Computed values

Task: estimate the rev-vdW-DF2 result for the band of the O-H stretch of weakly hydrogen-bonded OH bonded to Si (the lower in wavenumber of 2 such; one mode per cell) at the reacting site before the step Al-O-H* + HfCl4 → Al-O-HfCl3* + HCl (earlier: AlMe3 monomer binds at O-H and loses Me as CH4, then H2O replaces the grafted group's Me with OH, releasing CH4 (twice)) on hydroxylated α-cristobalite SiO2(101) (single silanols, 4.9 OH/nm²) (simulation cell of 1.6 nm²).
Answer: avg. bond length (stretching bonds) 0.980 Å

Q: What does DFT-PBEsol give for the band of the Mo-O stretch of O bonded to Mo (one mode per cell) at the reacting site after the step MoO2Cl2 → MoO2Cl* + Cl* on bare rutile SnO2(110) (1.3 nm² cell) (remark: the product may have lower forms)?
A: The avg. bond length (stretching bonds) is 1.670 Å.

Task: estimate the rev-vdW-DF2 result for the band of the C-O stretch of CO bonded to Ru (the lower in wavenumber of 2 such; one mode per cell) at the reacting site after the step Ru(dmbd)(CO)3 → Ru(dmbd)(CO)2* + CO* (dmbd = 2,3-dimethylbutadiene) on bare Al(111) surface (simulation cell of 1.1 nm²) (remark: the product may have lower forms).
Answer: avg. bond length (stretching bonds) 1.167 Å

Q: What does r2SCAN+rVV10 give for the band of the Si-H stretch of SiH bonded to three Si (4 modes per cell) beside the reacting site before the step GaCl3(g) → GaCl2* + Cl* (at two bonded surface atoms (bare Si and bare Si)) on otherwise H-saturated Si(110) surface (simulation cell of 1.3 nm²)?
A: The avg. bond length (stretching bonds) is 1.495 Å and the Cartesian interatomic force constant along the bond is 15.8 eV/Å².